aluminium nitride, complex of O at the N position and Hf at the Al position, charge +1, spin 1/2, about C1 symmetry, nucleus: N with 4 Al at 1.88 to 1.89 Å, 3.55 Å from the atom with the most spin
functional: DD-PBE0 on HSE06 geometries
isotropic part of the nitrogen-14 hyperfine tensor: 29.0 MHz
¹⁴N anisotropic hyperfine constant b (A∥ = a + 2b): 2.44 MHz
¹⁴N nuclear quadrupole coupling constant: 0.20 MHz
integrated spin magnetization in the atom's Voronoi volume: 0.061 electrons

h-BN (space group P63/mmc), O on N's site next to O on N's site, at the measured lattice, charge +1, spin 1/2, about Cs symmetry, nucleus: N with 3 B at 1.45 Å, 3.9 Å from the atom with the most spin, mean of 2 alike
functional: HSE06
isotropic part of the nitrogen-14 hyperfine tensor: 0.61 MHz
¹⁴N anisotropic hyperfine constant b (A∥ = a + 2b): 0.17 MHz
¹⁴N nuclear quadrupole coupling constant: -0.05 MHz
integrated spin magnetization in the atom's Voronoi volume: 0.002 electrons
l = 1 component of the spin population in the atom's PAW sphere: 0.001 electrons

gallium mononitride, complex of interstitial H and Sn at the Ga position, charge +1, spin 1/2, about Cs symmetry, nucleus: N with 3 Ga at 1.95 to 1.97 Å and 1 Sn at 2.08 Å, 2.08 Å from the atom with the most spin
functional: HSE06
remark: this charge is never the stable one
isotropic part of the nitrogen-14 hyperfine tensor: 35.8 MHz
¹⁴N anisotropic hyperfine constant b (A∥ = a + 2b): 6.42 MHz
¹⁴N nuclear quadrupole coupling constant: 0.55 MHz
η_EFG: 0.34
integrated spin magnetization in the atom's Voronoi volume: 0.126 electrons
local s-channel spin population (PAW-sphere projection): 0.013 electrons